Computed values

monoclinic HfO2 [P21/c], Mg on Hf's site next to a vacancy of O, in its lowest form at each charge by DD-r²SCAN (remark: the supercell may bias an open shell's anisotropy; a doubtful electronic state; not checked against measurements) -> lowest diagonal component of the elastic dipole tensor in its principal axes, for charge state -1 and a Fermi level at the valence band edge (positive if it swells the crystal) -5.6 eV, intermediate principal component of the defect elastic dipole in charge state -1, Fermi energy at the valence-band maximum, positive for a defect that expands the host -2.7 eV, largest elastic dipole eigenvalue at charge -1, Fermi energy at the valence-band maximum (positive if the lattice expands) 3.9 eV
monoclinic ZrO2 [P21/c], interstitial C, in its lowest form at each charge by HSE06 (remark: not checked against measurements) -> relaxation volume (charge state +4, electron reservoir at the VBM) 15.5 Å3, ΔV_rel (q = +4, EF = EC) 13.2 Å3, slope of defect formation energy vs. (001) biaxial tensile strain, charge state +4, Fermi level at VBM 38 meV/%, slope of defect formation energy vs. tensile strain, uniaxial stress along [100], charge +4, Fermi level at the valence band edge -53 meV/%
AsCl3/hydroxylated α-Al2O3(0001), bridging OH density 15.3 nm⁻², undissociated, 0.73 molecules/nm² by r²SCAN+rVV10 -> min. d(H···Cl), H-bond with surface O-H as the donor 2.32 Å, largest change in As–Cl bond distance upon adsorption 0.057 Å
Ca-doped polar orthorhombic Hf0.5Zr0.5O2 (Pca2₁) with Ca on 3.12% of cation sites and charge-compensating vacancies on 1.56% of O sites, (001)-oriented film at -3% epitaxial strain, biaxial, one Zr16Hf15CaO63 special quasirandom structure, uniform switching through the t-phase by LDA (remark: the same calculation in r2SCAN+rVV10 missed its lab check; real films switch at far lower fields) -> intrinsic switching field from the maximum slope of the energy path, forward 9.4 MV/cm, homogeneous-switching coercive field from the path's steepest slope, backward 8.2 MV/cm
amorphous MgSiO3, reaction Mg-O + HF → Mg-F + H-O of one molecule with one Mg-O bond, at one 3.05 Å bond picked as typical, with the attacked Mg bonded to 5 O, and the leaving O to 2 Si at angles of 77° and 149° to the bond by r²SCAN+rVV10 (remark: a learned potential made the glass; other bonds change too; the attacked bond doesn't fully break; counted from a lower form of the glass) -> zero-point energy correction to the transition-state energy relative to the free gas and the empty glass 0.08 eV, ΔZPE of reaction (vs. free molecule + bare glass) 0.10 eV
zinc-blende aluminium arsenide [F-43m, cubic], tantalum substitutional on aluminum (Ta_Al), uncharged, 2 unpaired e⁻ by HSE06 (partly with r²SCAN force constants) + T-matrix (remark: not checked against measurements; leaves out scattering by the defect's spin or reorientation) -> phonon frequency at the scattering resonance 1.8 THz
formation of [Pb(HO2)(H2O)4]⁺ from [Pb(H2O)6]²⁺ and HO2⁻ with release of 2 H2O in aqueous solution, ligand, in any protonation state: peroxide by LC-ωPBE-D3(BJ)/SMD//B3LYP-D4 with no outer waters (remark: the same calculation in ωB97M-V/SMD missed its lab check; the method's mean absolute error on like measurements is 8.8 log units) -> common logarithm of the equilibrium binding constant at 25 °C 11.9
gaseous SiMe3(O2CH)⁺, doublet, cation of: (formato)trimethylsilane by ωB97X-D3(BJ) -> highest Hirshfeld-integrated spin density on a single methyl ligand 0.75, Hirshfeld spin population on the formato ligand 0.03
O-covered Mo(110) (0.50 ML, threefold sites, 2×1), N atom (bonded to 2 C and Hf) of intact adsorbed HfCp(NMe2)3, surface concentration Γ = 0.89 nm⁻² by r²SCAN on r²SCAN+rVV10 geometries (remark: at best metastable, as a reacted form is lower; the hole is probably overscreened in this small cell) -> Bader charge of N with the core hole (hole charge included) -1.19 e, number of electrons gained by the adsorbate on core-hole formation from Bader analysis, which overestimates the charge transfer 0.46
Si(111), with one F on each top Si atom, etch step (*Si)3Si• + SF6(g) → (*Si)3SiF + SF5(g) (the dangling bond taking F from SF6), 1.15 nm² cell by transition-state theory on RPBE//r²SCAN+rVV10 (remark: r2SCAN+rVV10 missed its lab check on barriers; semilocal DFT tends to lower or remove radicals' barriers) -> log10 of the reaction rate per free site (s⁻¹) from the gas at 1 Torr and 25 °C -2.2, log10 of the reaction rate per free site (s⁻¹) from the gas at 1 Torr and 250 °C 0.3, log10 of the reaction rate per free site (s⁻¹) from the gas at 1 Torr and 600 °C 1.9
Ge [Fd-3m], B on Ge's site at the intrinsic stacking fault on (111), charge 0, with its carrier, as in a heavily doped crystal, relative to its site in the bulk by PBEsol on rescaled r²SCAN geometries (VASP) (remark: not checked against measurements) -> segregation energy in a hexagonally stacked layer 0.4 Å from the fault centre 0.039 eV, segregation energy in a hexagonally stacked layer 2.9 Å from the fault centre 0.035 eV, site energy at 3.7 Å from the fault center (cubic stacking) -0.010 eV
gas-phase dissociation AlH(NMe2)2⁻ → Al(NMe2)2 + H⁻ by ωB97M-V//ωB97X-D3(BJ) (remark: not checked against measurements; the ion is at best metastable) -> energy change on dissociation at 0 K 2.76 eV
bare Ru(0001) surface relative to amorphous SiO2 with 4.1 OH nm⁻², initial uptake of tricarbonyl(trimethylenemethane)ruthenium after the inhibitor 1-hexyne (100 Pa; a full layer wherever it stays), precursor supplied at 10 Pa by transition-state theory on rev-vdW-DF2//r²SCAN+rVV10 (no better than guessing on published processes) (remark: this method missed its lab check on sticking probabilities; first steps on ideal surfaces, not a film's selectivity; one patch of a glass that a learned potential made; the reference surface relaxed to a lower form; the slab has a lower form; this approach missed its lab check on selectivity; uptake on Ru(0001) may be too low) -> log10 of the uptake selectivity for Ru(0001) over SiO2 (ratio of rates) at 150 °C -90.5
gas-phase dissociative ionization e⁻ + ZnCl(OtBu) → Zn(OtBu)⁺ + Cl + 2 e⁻ by ωB97M-V//ωB97X-D3(BJ) (remark: not checked against measurements) -> minimum energy thermochemically required for the reaction at 0 K 12.53 eV
the gas-phase reaction Zr(OMe)3(OEt) → Zr(OMe)3 + OEt by PBE0-D3(BJ) (remark: not checked against measurements) -> bond dissociation enthalpy at 298 K 447.7 kJ mol⁻¹, reaction entropy change at 298 K, 1 bar 187 J/(mol K)
SiH2I2 adsorbed on Si-terminated tetragonal MoSi2(112) precovered with 12.1 O per nm², 1.24 nm² cell by rev-vdW-DF2 (remark: the surface itself rearranges; the layer has a lower arrangement that the search missed; may include a further rebuilding of the surface) -> q_ads (Bader) 0.21 e, ΔWF on adsorption -0.74 eV, ω_max of the adsorbate (harmonic) 2202 cm-1
an extra Ag atom in hydrogenated amorphous silicon, with 10% H, charge 0, mean over cells' lowest sites by r2SCAN (remark: this method missed its lab check; a learned potential made the glass; charge or spin leaves the guest in some cells) -> d_min(Ag–X), X = any neighbouring atom 2.32 Å
zinc-blende InAs [F-43m], S on As's site, charge +1, no free-carrier scattering, 1e20 defects/cm³ by PBEsol (partly with r²SCAN force constants) + T-matrix and Boltzmann transport (remark: the same calculation in r2SCAN missed its lab check on dopants that give free carriers; the defect's scattering is probably a little low; the host's gap nearly or wholly closes in this functional) -> average phonon-defect relaxation rate 1/τ at 0.5 THz, force-constant change only 0.0056 ns⁻¹, average phonon-defect relaxation rate 1/τ at 1 THz, force-constant change only 0.62 ns⁻¹, average phonon-defect relaxation rate 1/τ at 1.5 THz, force-constant change only 20 ns⁻¹, average phonon-defect relaxation rate 1/τ at 2 THz, force-constant change only 12 ns⁻¹
the gas-phase reaction Co(CO)2(NO)(PMe3) → Co(CO)2(NO) + PMe3 by PBE0-D3(BJ) (remark: this method missed its lab check; the functionals disagree widely) -> bond dissociation enthalpy at 298 K 173.9 kJ mol⁻¹, reaction entropy change at 298 K, 1 bar 176 J/(mol K)
amorphous In-Ga-Zn oxide (In:Ga:Zn = 2:1:2), O atom (bonded to 1 In, 2 Ga and 1 Zn; to 2 Ga and 1 Zn without the defect; 3.84 Å from the defect) at an O vacancy (charge +2; the missing O was bonded to 2 In and 1 Zn; nearest metals In at 2.1 Å, In at 2.4 Å, Zn at 2.7 Å, Ga at 3.1 Å and Zn at 3.4 Å) by r2SCAN (remark: not checked against measurements; a learned potential made the glass; without the cell's charged background, about 0.2 eV higher per unit of positive charge; with the core hole its sign may differ) -> initial-state ΔBE(O 1s) vs. the O mean in the defect-free film 0.52 eV, O 1s BE shift (initial state only, same atom, defective minus pristine) 0.34 eV
carbon [Fd-3m, cubic], diffusion of interstitial silver, path: the lowest for long-range travel, charge 0 by HSE06 (remark: a change of spin could lower the barrier; a rival form or path lies close; the same calculation in r2SCAN missed its lab check) -> ΔP_min, lowest principal value of the transition-state elastic dipole tensor less the orientational average of the ground-state one (P > 0 for expansion) -27.1 eV, intermediate principal value of the saddle-point elastic dipole tensor relative to the orientation-averaged ground state (positive = expansive) 14.9 eV, largest principal value of the saddle-point elastic dipole tensor relative to the orientationally averaged ground-state dipole tensor (positive for lattice expansion) 15.5 eV
reaction [RuCl2(CO)3]2(g) + 26/3 SiH2I2(g) → Ru2Si3(s) + 13/3 SiI4(g) + 4/3 SiHCl3(g) + 6 CO(g) + 8 H2(g) by RPBE//rev-vdW-DF2 (remark: this method missed its lab check, putting depositions too far uphill) -> ΔE_rxn (electronic) 0.01 eV, ΔrG at 200 °C, pi = 1 bar for every gas -5.99 eV, ΔrG at 300 °C, pi = 1 bar for every gas -7.10 eV, ΔrG at 400 °C, pi = 1 bar for every gas -8.22 eV
a-InGaZnO4 cooled at a rate of 3 × 10¹² K/s, O atom (bonded to 1 Ga and 3 Zn; 2.94 Å from the defect) at interstitial H (charge -1; as H on metal; nearest metals Zn at 1.8 Å, Zn at 2.0 Å, Ga at 2.0 Å, Ga at 2.8 Å and Zn at 3.1 Å) by r2SCAN (remark: such values missed their lab check; a learned potential made the glass; usually not the lowest form at this charge) -> ¹⁷O C_Q -3.12 MHz, asymmetry parameter η of the electric field gradient tensor 0.17
ZnCl on Ni(111) by rev-vdW-DF2 -> shortest Zn-Ni distance (adsorbate Zn, surface Ni) 2.46 Å, length of the Zn–Cl bond in the adsorbed state 2.11 Å